Computed values

Mg4VO5 [R-3m], temperature: 300
functional: Boltzmann equation in the hybrid HSE06
remark: without scattering by spins
Tr(κ$_{ph}$)/3 at 300 K at the HSE06 level: 24.73 W/m·K
lattice thermal conductivity along the least conductive direction at 300 K (BTE, HSE06): 16.78 W/m·K
ratio of κ$_L$ along the most conductive direction to that along the least conductive at 300 K (Boltzmann transport, HSE06): 1.71

CdInSbTe [Pmn2$_1$, #31], temperature: 300
functional: Boltzmann equation in the hybrid HSE06
Tr(κ$_{ph}$)/3 at 300 K at the HSE06 level: 5.6 W/m·K
lattice thermal conductivity along the least conductive direction at 300 K (BTE, HSE06): 5.09 W/m·K
ratio of κ$_L$ along the most conductive direction to that along the least conductive at 300 K (Boltzmann transport, HSE06): 1.19
mean frequency-normalised phonon linewidth at 300 K from HSE06 Boltzmann transport: 1.50 %
relative coherence contribution to the lattice thermal conductivity at 300 K (BTE, HSE06): 1.23 %